Calculated properties

rhombohedral In$_3$GaAlSb$_5$(11$\bar{2}$0) (R3m, rhombohedral), film thickness 9.0 Å by r2SCAN -> average nearest-neighbor distance 2.737 angstrom, film thickness measured between the outermost atomic centers 7.675 angstrom, shortest interatomic distance 2.638 angstrom
α-aluminum oxide(10$\bar{1}$1), film thickness 4.0 Å by PBE -> average nearest-neighbor distance 1.734 angstrom, film thickness measured between the outermost atomic centers 3.955 angstrom, shortest interatomic distance 1.689 angstrom
cubic Na$_2$S (sodium sulphide) (Fm$\bar{3}$m, cubic), (110) surface plane, film thickness 6.8 Å by LDA -> average nearest-neighbor distance 2.706 angstrom, film thickness measured between the outermost atomic centers 4.417 angstrom, shortest interatomic distance 2.691 angstrom
Fe3Co2 (Fmmm), (010) surface, 4.0 Å film by PBEsol -> average nearest-neighbor distance 2.359 angstrom, film thickness measured between the outermost atomic centers 2.033 angstrom, shortest interatomic distance 2.294 angstrom
orthorhombic GeSnO$_4$(010) (Cmmm, orthorhombic), film thickness 10.0 Å by r2SCAN -> average nearest-neighbor distance 1.930 angstrom, film thickness measured between the outermost atomic centers 9.014 angstrom, shortest interatomic distance 1.844 angstrom
bcc iron(001) (Im$\bar{3}$m, cubic), film thickness 12.9 Å by PBEsol -> average nearest-neighbor distance 2.412 angstrom, film thickness measured between the outermost atomic centers 11.18 angstrom, shortest interatomic distance 2.406 angstrom
Al$_2$BN$_3$, isolated sheet by PBEsol -> average nearest-neighbor distance 1.579 angstrom, vertical height h between the lowest and highest atoms 0.000 angstrom, unit-cell edge length a 5.054 angstrom, average distance from B to its 3 nearest neighbors 1.466 angstrom, average distance from Al to its 3 nearest neighbors 1.804 angstrom
Zn2SSe (Cm), (010) surface, 5.8 Å film by PBEsol -> average nearest-neighbor distance 2.304 angstrom, film thickness measured between the outermost atomic centers 4.282 angstrom, shortest interatomic distance 2.247 angstrom
PtSi2C2Sn (Imm2), (010) surface, 8.1 Å film by PBE -> average nearest-neighbor distance 1.982 angstrom, film thickness measured between the outermost atomic centers 6.966 angstrom, shortest interatomic distance 1.769 angstrom
ScYN$_2$, film with its surfaces parallel to the (11$\bar{2}$0) planes, ~8 Å thick, outermost Sc replaced by Bi by PBEsol -> average nearest-neighbor distance 2.168 angstrom, vertical height h between the lowest and highest atoms 6.015 angstrom, nearest-neighbour distance from a substitution site to the rest of the slab 2.260 angstrom
rhombohedral Cu$_2$ReBr$_6$ (R$\bar{3}$, rhombohedral), isolated sheet, 1-layer by rev-vdW-DF2 -> average nearest-neighbor distance 2.390 angstrom, vertical height h between the lowest and highest atoms 2.994 angstrom, unit-cell edge length a 6.588 angstrom
trigonal TiMoC(11$\bar{2}$0) (P3m1, trigonal), film thickness 6.0 Å by PBEsol -> average nearest-neighbor distance 2.037 angstrom, film thickness measured between the outermost atomic centers 4.484 angstrom, shortest interatomic distance 1.971 angstrom
tetragonal FeCoNi(100) (I4mm, tetragonal), film thickness 4.9 Å by PBEsol -> average nearest-neighbor distance 2.346 angstrom, film thickness measured between the outermost atomic centers 3.524 angstrom, shortest interatomic distance 2.269 angstrom
SnCuO2 (P4mm), sheet, 2 layers by PBE+D3(BJ) -> average nearest-neighbor distance 2.025 angstrom, vertical height h between the lowest and highest atoms 5.917 angstrom, mean interlayer d-spacing 4.355 angstrom
hexagonal VMoN$_2$(10$\bar{1}$0) (P6$_3$/mmc, hexagonal), film thickness 7.3 Å by PBE -> average nearest-neighbor distance 2.047 angstrom, film thickness measured between the outermost atomic centers 6.231 angstrom, shortest interatomic distance 1.989 angstrom
rhombohedral SnGe$_4$SeTe$_4$(11$\bar{2}$0) (R3m, rhombohedral), film thickness 6.3 Å by PBEsol -> average nearest-neighbor distance 2.660 angstrom, film thickness measured between the outermost atomic centers 4.172 angstrom, shortest interatomic distance 2.558 angstrom